r2SCAN gives an O atom (bonded to 1 Ga and 3 Zn; 2.94 Å from the defect) at interstitial H (charge +1; as a hydroxyl; nearest metals Zn at 2.4 Å, Zn at 2.5 Å, Ga at 2.6 Å, In at 2.8 Å and Zn at 2.8 Å) in non-crystalline InGaZnO4 formed by cooling at 270 kelvin per picosecond (remark: such values missed their lab check; a learned potential made the glass; includes a lasting rearrangement of the glass) a ¹⁷O C_Q of -3.47 MHz and a quadrupolar asymmetry of 0.13.

harmonic transition-state theory on RPBE//rev-vdW-DF2 predicts that the reaction Ir(cod)* → Ir* + cod* on Ir(211) (cod: 1,5-cyclooctadiene) (remark: only an estimate, as no saddle converged) has a log10 of the rate constant of the forward reaction in s⁻¹ at 200 °C of -0.3, a log10 of the rate constant of the forward reaction in s⁻¹ at 300 °C of 2.0, a log10 of the rate constant of the forward reaction in s⁻¹ at 400 °C of 3.7 and a log10 of the reverse reaction rate per site in s⁻¹ at unit coverages and 300 °C of 4.7.

transition-state theory on r²SCAN+rVV10 predicts that the reaction Hf(NEtMe)4 → Hf(NEtMe)3* + NEtMe* (Hf(NEtMe)4 = tetrakis(ethylmethylamido)hafnium) on clean tungsten (110) surface (1.13 nm² periodic slab, gas held at 10 Pa) (remark: this method missed its lab check on sticking probabilities; crowded by its periodic images; the product can fall back, so it assumes a further step that takes 1 s; with estimated vibrations) has a log10 of the net rate per site in s⁻¹ at 150 °C, ignoring competing reactions of 2.6, a log10 of the net rate per site in s⁻¹ at 250 °C, ignoring competing reactions of 2.1, a log10 of the net rate per site in s⁻¹ at 350 °C, ignoring competing reactions of 1.7 and a log10 of the net rate per site in s⁻¹ at 450 °C, ignoring competing reactions of 1.4.

PBEsol predicts that layer-ordered wurtzite AlN with Sc on 25% of cation sites, filling one basal plane after the next adjacent one (fully relaxed Al36Sc12N48 supercell) (remark: the same calculation in HSE06 missed its lab check) has a calculated VBM–CBM gap (counting any defect levels) of 3.01 eV.

optB88-vdW//rev-vdW-DF2 gives the reaction CHOH* → CH* + OH* on Si-terminated NbSi2(10-12) (remark: the same calculation in rev-vdW-DF2 missed its lab check; the surface itself rearranges) an Ea from the adsorbed reactant of 0.58 eV.

RPBE//rev-vdW-DF2 predicts that the reaction MoH2Cp2* + H* → MoHCp2* + H2* on Mo(110) (remark: this method puts whole depositions too far uphill) has a reaction energy with each species adsorbed separately of -0.72 eV.

rev-vdW-DF2//r²SCAN+rVV10 predicts that tetrakis(dimethylamido)hafnium adsorbed on a full inhibitor layer of 1,2,4-triazole (bound by triazole → C2H2N3* + ½ H2; 5.4 per nm²) on clean copper (111) surface (A = 1.48 nm² per cell) (remark: not checked against measurements) has an adsorption energy for molecular (undissociated) adsorption, negative if favourable of -1.78 eV.

r²SCAN with semicore states gives an In atom (bonded to 5 O at 2.07 to 2.23 Å) (the lower in coupling of 2 such) in amorphous In-Ga oxide (In:Ga = 1:1) (defect-free, quenched sample 3) (remark: such values missed their lab check, which had only other elements; a learned potential made the glass) a ¹¹⁵In nuclear quadrupole coupling constant (C_Q) of -279 MHz.

r2SCAN gives wurtzite AlN with In on 25% of the cation sites (stress-free, one quasi-random Al36In12N48 cell) (remark: the same calculation in r2SCAN+rVV10 missed its lab check) an in-plane optical dielectric constant (perpendicular to c) of 4.78 and an ε∞,∥ of 4.99.

HSE06-D3//r²SCAN+rVV10 gives SiH2(NHtBu)2 adsorbed on Ge(100)-(2×1), with one H on each dimer atom (coverage 0.39 × 10¹⁴ cm⁻², molecular state) (remark: not checked against measurements) an adsorption energy E_ads (negative = exothermic) of -0.71 eV.

r2SCAN gives hexagonal rhenium diboride (remark: not checked against measurements) a ballistic-limit conductance per cross-sectional area, current crossing the (0001) plane of 0.895 ×10¹⁵ S/m², a ballistic-limit conductance per cross-sectional area, current crossing the (10-10) plane of 0.463 ×10¹⁵ S/m², a ballistic-limit conductance per cross-sectional area, current crossing the (11-20) plane of 0.455 ×10¹⁵ S/m², a ballistic-limit conductance per cross-sectional area, current crossing the (10-11) plane of 0.577 ×10¹⁵ S/m² and an average Sharvin conductance per unit area over all plane orientations of 0.678 ×10¹⁵ S/m².

PBEsol + Landauer transport predicts that an O guest atom in an interstitial hole of the asymmetric 77° (9 -5 -4 -3)/(-3 8 -5 -7) grain boundary of A3 (hcp) Ru (site no. 47 of 116 in order of increasing energy from a machine-learning potential, 1.09 solutes per nm²) (remark: the same calculation in r2SCAN missed its lab check on pure metals' clean boundaries) has an impurity-induced excess boundary resistance (resistance × area) of 0.087 fΩ m², a resistance-area product of 0.794 fΩ m², a mean electron reflection probability for incidence from the (9 -5 -4 -3) grain of 54.0 %, a mean electron reflection probability for incidence from the (-3 8 -5 -7) grain of 57.4 % and a Landauer G/A of 0.7019 ×10¹⁵ S/m².